InGa2Sb3 in Cmc2_1, (010) face, 11.4 Å thick layer by LDA → surface energy 0.49 J/m²
CaTi2WO8 in C2/m, (100) face, 10.5 Å thick layer by LDA (remark: doubtful: it includes the strain energy of another functional's geometry) → surface energy 0.77 J/m²
Nb3Ni5Sb5 in C2, (100) surface, 13.8 Å film by PBEsol → surface energy 1.78 J/m²
Ba2Sr2P2O in I4/mmm, (100) face, 9.6 Å thick layer by r2SCAN+D4 → surface energy 0.76 J/m²
PtTe5 in P2/m, (100) face, 5.1 Å thick layer by HISS (remark: doubtful: it includes the strain energy of another functional's geometry) → surface energy 0.37 J/m²
ordered Mg0.25Zn0.75O in P2_1/m, (010) face, 6.0 Å thick layer by LDA (remark: doubtful: it includes the strain energy of another functional's geometry) → surface energy 2.20 J/m²
BaNbRhAs2 in I-4m2, (100) surface, 12.2 Å film by HSE06 (remark: doubtful: it includes the strain energy of another functional's geometry) → surface energy 1.19 J/m²
Ta3Au2 in I4/mmm, (001) surface, 7.6 Å film by HSE03 (remark: doubtful: it includes the strain energy of another functional's geometry) → surface energy 1.84 J/m²
RbHS in Cmcm, (100) face, 9.8 Å thick layer by PET-OMAD-S (machine-learned potential) → surface energy 0.18 J/m²
BaSrCrO4 in P2_1/m, (010) face, 14.4 Å thick layer by HISS (remark: doubtful: it includes the strain energy of another functional's geometry) → surface energy 0.53 J/m²
HfWS4 in P2_1, (100) face, 11.3 Å thick layer by PBEsol → surface energy 0.64 J/m²
NbSi2C3 in Imm2, (010) face, 9.7 Å thick layer by r2SCAN+SOC → surface energy 1.88 J/m²
SrPtAl2 in R-3m, (11-20) face, 4.3 Å thick layer by HSE06 (remark: doubtful: it includes the strain energy of another functional's geometry) → surface energy 1.03 J/m²
SrPd4Si4 in I4/m, (100) face, 8.3 Å thick layer by HSE06 (remark: doubtful: it includes the strain energy of another functional's geometry) → surface energy 1.32 J/m²
CsMnInCl6 in P312, (11-20) face, 9.8 Å thick layer by r2SCAN+rVV10 (remark: doubtful: it includes the strain energy of another functional's geometry) → surface energy 0.27 J/m²
Ti3Cu2 in I4/mmm, (110) surface, 6.5 Å film by HSE06 (remark: doubtful: it includes the strain energy of another functional's geometry) → surface energy 1.86 J/m²